{"compound": "CsCoRhSe3 (cesium cobalt rhodium selenide)", "space_group": "P21/m, monoclinic", "method": "r2SCAN+rVV10 shifted to the HSE06 gap", "theoretical absorption onset relative to the band gap [eV]": 0.19, "E_onset (direct absorption, α = 10/μm) [eV]": 2.03, "α_dir(589 nm) [per μm]": 9.5, "η_max of an ideal 0.5 μm thick solar cell (direct transitions only) [%]": 20.8}
{"compound": "BaYPdSe3 (barium yttrium palladium selenide)", "space_group": "P21/m, monoclinic", "method": "r2SCAN+rVV10", "ωp [eV]": 1.53, "√⟨v_F²⟩ [×10⁵ m/s]": 3.32, "ρλ [×10⁻¹⁶ Ω m²]": 72.7, "ħω_p,min [eV]": 0.35, "ωp,max [eV]": 2.58, "ρ × λ (best axis) [×10⁻¹⁶ Ω m²]": 25.6}
{"compound": "AgNiTe2 (silver nickel telluride)", "space_group": "R-3m, rhombohedral", "method": "HSE06 hybrid DFT", "highest Ni on-site moment magnitude within atom-centered spheres [μB]": 1.13}
{"compound": "Y2SnTe (yttrium tin telluride)", "space_group": "R-3m, rhombohedral", "method": "HSE06 hybrid DFT", "theoretical band gap [eV]": 0.0}
{"compound": "C15H13Cl2NO2", "space_group": "P-1, triclinic", "method": "r2SCAN+rVV10", "heat of formation [eV atom⁻¹]": -0.2}
{"compound": "La4MnGa12 intermetallic", "space_group": "Im-3m, cubic", "method": "r2SCAN meta-GGA", "V/N [Å³/atom]": 21}
{"compound": "NiPt12O16 (nickel platinum oxide)", "space_group": "P-1, triclinic", "method": "HSE06 hybrid DFT", "highest Ni on-site moment magnitude within atom-centered spheres [μB]": 1.71, "highest Pt on-site moment magnitude within atom-centered spheres [μB]": 0.12}
{"compound": "CdSn2F6·6H2O", "space_group": "P-1, triclinic", "method": "r2SCAN+rVV10", "stiffness matrix element C45 [GPa]": 0.4, "stiffness matrix element C46 [GPa]": 1.5, "stiffness matrix element C56 [GPa]": 2.3}
{"compound": "Mg3IrPd2In3", "space_group": "P-62m", "method": "r2SCAN meta-GGA", "remark": "metallic, and in good metals electrons carry most of the heat", "B/G": 2.90, "longitudinal acoustic velocity [km/s]": 4.04, "shear sound velocity [km/s]": 1.97, "average speed of sound [km/s]": 2.21, "Debye temperature θD [K]": 249, "glass limit of κ_lat [W m⁻¹ K⁻¹]": 0.63}
{"compound": "RhPdBi2 intermetallic", "space_group": "P-3m1, trigonal", "method": "r2SCAN meta-GGA", "bulk resistivity times mean free path along the axis where the product is largest [×10⁻¹⁶ Ω m²]": 13.2}
{"compound": "KTl2Cu2F7", "space_group": "I4/mmm", "method": "HSE06 hybrid DFT", "theoretical minimum direct band gap [eV]": 3.68}
{"compound": "Sr3Ag3Au8 intermetallic", "space_group": "Immm, orthorhombic", "method": "r2SCAN meta-GGA", "⟨ε2^inter⟩ (800–2500 nm)": 36}
{"compound": "CoNiPd2", "space_group": "P4/mmm", "method": "r2SCAN meta-GGA", "net magnetic moment μ [Bohr magnetons per atom]": 0.9}
{"compound": "Dy3Fe2Si3 (dysprosium iron silicide)", "space_group": "Cmcm, orthorhombic", "method": "r2SCAN meta-GGA", "Vzz(Fe) [×10²¹ V/m²]": -2.76, "Fe quadrupolar asymmetry parameter ηQ": 0.40}
{"compound": "Sc3Pt4 intermetallic", "space_group": "R-3, rhombohedral", "method": "r2SCAN meta-GGA", "stiffness matrix element C11 [GPa]": 181, "stiffness matrix element C12 [GPa]": 132, "stiffness matrix element C13 [GPa]": 111, "stiffness matrix element C33 [GPa]": 252, "stiffness matrix element C44 [GPa]": 29.9, "stiffness matrix element C14 [GPa]": 1.8}
{"compound": "Mn4SiO4(TeO3)Br2", "space_group": "P21/m", "method": "r2SCAN+U+rVV10", "pressure derivative of the band gap [meV/GPa]": -76.1, "theoretical volumetric deformation potential of the energy gap [eV]": 4.50, "theoretical direct band gap deformation potential ∂Eg,dir/∂ln V [eV]": 4.58, "volume dependence of the magnetic moment, ∂ln m/∂ln V": 0.05, "bulk modulus −V(∂P/∂V) [GPa]": 59.1}